r²SCAN gives Hf3Ni7(1-11) (P-1, no. 2) (no spin) a surface energy of 2.42 J/m2.